monoclinic Sc6As4TeS (C2/m, #12) (+2% strain applied along the [001] axis) was studied in vdW-DF3-opt2, where its electronic density of states near the Fermi level (within about 0.4 eV) equals 0.372 states/eV per atom.
Within DFT-r2SCAN, tetragonal LaMnAl6 (P4/mmm, #123) (spin polarisation off) is found to have an electronic density of states near the Fermi level (within about 0.4 eV) of 0.746 states/eV per atom and a ΔE vs. FM start of 964.4 meV per Mn atom.
Within r2SCAN-L, triclinic Ag2SnGeSi2P6 (P1, #1) (P1 site ordering, fraction of unlike pairs = 43%) is found to have an electronic density of states near the Fermi level (within about 0.4 eV) of 0.105 states/eV per atom.
trigonal Ba3Au2Zn2P4 (P-3m1, #164) (-3% biaxial strain parallel to (0001), zero out-of-plane strain) was studied in DFT-r2SCAN, where its electronic density of states near the Fermi level (within about 0.4 eV) equals 0.179 states/eV per atom and its average in-plane stress (σ_xx + σ_yy)/2 (tensile > 0) equals -5.501 GPa.
orthorhombic Mn3FeCo2Ni6 (Pmm2, #25) ((001) biaxial strain, ε = +1%) was studied in DFT-HSE06, where its electronic density of states near the Fermi level (within about 0.4 eV) equals 0.364 states/eV per atom, its spin polarization ratio near the Fermi energy equals -50.68 % and its largest single-site spin moment (m_max) equals 3.759 Bohr magnetons.
Within vdW-DF3-opt1, orthorhombic NiBi2O6 (Pnnm, #58) is found to have an electronic density of states near the Fermi level (within about 0.4 eV) of 0.297 states/eV per atom.
Within N12, orthorhombic FeCoSi (Pnma, #62) ((010) biaxial strain, ε = +2.4%) is found to have an electronic density of states near the Fermi level (within about 0.4 eV) of 1.184 states/eV per atom, a spin polarization ratio near the Fermi energy of -32.04 % and a largest single-site spin moment (m_max) of 1.516 Bohr magnetons.
Within DFT-r2SCAN, MgLaIrGe2 (C2) is found to have an electronic density of states near the Fermi level (within about 0.4 eV) of 0.410 states/eV per atom and a total energy with respect to the I-4m2-ordered phase of 14.75 meV atom⁻¹.
Ti9In2GaN3 (P-3m1) was studied in WC, where its electronic density of states near the Fermi level (within about 0.4 eV) equals 1.115 states/eV per atom.
Ti2Co4AlCu (P4/mmm) (at 10 GPa) was studied in DFT-PBEsol, where its electronic density of states near the Fermi level (within about 0.4 eV) equals 0.412 states/eV per atom.
Within rSCAN, orthorhombic CoSi2 (Pnnm, #58) is found to have an electronic density of states near the Fermi level (within about 0.4 eV) of 0.384 states/eV per atom.
orthorhombic Bi2SbS4 (Imma, #74) (+1% strain applied along the [100] axis) was studied in DFT-r2SCAN, where its electronic density of states near the Fermi level (within about 0.4 eV) equals 0.328 states/eV per atom.